formula; space group; system; functional; remark; result
hydroxylated monoclinic HfO2(-111) surface (2.3 terminal OH/nm², 2.3 bridging OH/nm²); -; "surface O atom (bonded to 3 Hf, and to Si of the adsorbate; 1.4 Å below the adsorbate-free surface's top heavy atom) beside intact adsorbed SiH3(NMe2), surface coverage 0.76 nm⁻²"; HSE06 ΔSCF on r2SCAN+rVV10 geometries; its lab check passed, but had no case like this; "core-level O 1s binding energy (from the vacuum level of the adsorbate-free surface, calibrated to one measured line) 535.70 eV; core-level O 1s binding-energy shift (relative to the substrate's own line) 0.50 eV"
amorphous phase of In-Ga-Zn-O with 4:1:1 cation stoichiometry; -; "In atom (bonded to 6 O; to 5 O without the defect; 2.69 Å from the defect) at interstitial H (charge -1; as a hydroxyl; nearest metals Zn at 2.5 Å, In at 2.5 Å, In at 2.7 Å, In at 2.8 Å and In at 3.0 Å)"; r2SCAN; "such values missed their lab check, which had only other elements; a learned potential made the glass; metals trap two of the electrons, and in HSE06 such forms are almost never as stable as charge +1; includes a lasting rearrangement of the glass"; "quadrupole coupling C_Q of ¹¹⁵In -162 MHz; field-gradient asymmetry η 0.74"
GaN; #186; gallium recoil atom, one trajectory in a 192-atom wurtzite supercell at 0 K, primary knock-on atom bound to 4 N and given 51.4 eV of kinetic energy, impulse approx. 3° from [10-10] and 59° from aiming at a bonded neighbour, launch line offset 0.6 Å from the N atom 3.7 Å ahead; r2SCAN; not checked against measurements; energy stored in the relaxed damage 16.42 eV
Ni2Al3; #164; bromine trapped by the aluminum vacancy, lowest-energy V_Al site, Br coordination: 5 Ni + 3 Al, incl. E_f(V_Al), μ_Br from Br2(g), μ_Al from pure Al; PBEsol on rescaled r2SCAN geometries; not checked against measurements; "solution energy (without zero-point energy) 2.65 eV; solution energy (with zero-point energy from r2SCAN) 2.66 eV"
aqueous cleavage of the Si-O bond of Si(OH)3-OSi(CH3)3 (a cluster model of a silylated oxide or low-k film) by H3PO4; -; explicit solvation by 3 further H2O, 1 mol dm⁻³ etchant, associative mechanism as an alternative to the lowest route found; ωB97M-V/C-PCM//B3LYP-D4; this method missed its lab check; Gibbs energy barrier at 25 °C (largest rise from the reactants or any minimum reached first) 82.8 kJ/mol
H/Mo(110) at a coverage of 21.5 atoms/nm²; -; recoil ejection of Mo from the surface, outward normal recoil of Mo (10 Mo-Mo, 4 Mo-H surface bonds, depth 1.17 Å below the top atom), cell area 0.84 nm², 0 K; r2SCAN molecular dynamics; "this method missed its lab check on differences between elements' cohesive energies; it probably has to squeeze past another atom; from the kinematics of one elastic head-on hit from behind, so not a sputtering threshold"; "minimum He ion energy to give the threshold recoil 64.2 eV; minimum Ne ion energy to give the threshold recoil 17.2 eV; minimum Ar ion energy to give the threshold recoil 11.9 eV; minimum Kr ion energy to give the threshold recoil 9.91 eV; minimum Xe ion energy to give the threshold recoil 10.1 eV; minimum electron energy to give the threshold recoil 327 keV"
amorphous In-Ga oxide (In:Ga = 1:5); -; "O atom (bonded to 1 In and 2 Ga; 3.33 Å from the defect) at interstitial H (charge +1; as a hydroxyl; nearest metals Ga at 2.3 Å, In at 2.6 Å, Ga at 2.7 Å, In at 2.9 Å and In at 2.9 Å)"; LAK on r2SCAN geometries; "such values missed their lab check; a learned potential made the glass; the sign means little, as η is near 1"; quadrupole coupling C_Q of ¹⁷O 4.94 MHz
amorphous In-Zn-O with In:Zn = 2:1; -; "O atom (bonded to 4 In; 3.50 Å from the defect) at interstitial H (charge +1; as a hydroxyl; nearest metals Zn at 2.5 Å, In at 2.6 Å, In at 2.6 Å, Zn at 2.7 Å and In at 2.8 Å)"; LAK on r2SCAN geometries; "such values missed their lab check; a learned potential made the glass; the sign means little, as η is near 1"; quadrupole coupling C_Q of ¹⁷O -1.46 MHz
MgO; #225; aluminum–titanium defect pair (Al_Mg–Ti_Mg), charge +1, spin 1, about C2v symmetry, nucleus: Mg with 6 O at 2.09 to 2.30 Å, 2.98 Å from the atom with the most spin, mean of 2 alike; r2SCAN on HSE06 geometries; -; "quadrupole coupling eQVzz/h of ²⁵Mg 6.04 MHz; net spin on the atom (in its Voronoi cell) 0.011 electrons"
wurtzite AlN; -; beryllium–germanium defect pair (Be_Al–Ge_Al), charge +1, spin 1/2, about C1 symmetry, nucleus: Al with 4 N at 1.87 to 1.90 Å, 1.89 Å from the atom with the most spin; HSE06; -; "quadrupole coupling eQVzz/h of ²⁷Al 5.10 MHz; field-gradient asymmetry η 0.30; net spin on the atom (in its Voronoi cell) -0.002 electrons; net s spin on the atom (in its PAW sphere) -0.003 electrons; net p spin on the atom (in its PAW sphere) -0.005 electrons; net d spin on the atom (in its PAW sphere) 0.004 electrons"
Ir(111), with a quarter layer of O in fcc hollows (2×2); -; recoil ejection of IrO from the surface, single trajectory, E_recoil = 9.908 eV, whole-group kick of IrO (shared ligands counted) outward along the surface normal, 9 Ir-Ir + 2 O-Ir anchoring bonds, Ir depth 1.22 Å below the highest atom, 1.02 nm² cell at 0 K; r2SCAN molecular dynamics; -; "rise of the IrO (at 202.57 fs) 3.51 Å; rise of the IrO (at 258.25 fs) 4.00 Å"
5 Mo(CO)6 (g) + 3 SiH3N(CH3)2 (g) → Mo5Si3 (s) + 3 CH3NCH2 (g) + 30 CO (g) + 6 H2 (g); -; -; r2SCAN+rVV10//rev-vdW-DF2; this method missed its lab check, putting depositions too far uphill; "electronic reaction energy 27.37 eV; reaction free energy with each gas at 1 bar (200 °C) 4.51 eV; reaction free energy with each gas at 1 bar (300 °C) 0.23 eV; reaction free energy with each gas at 1 bar (400 °C) -4.00 eV"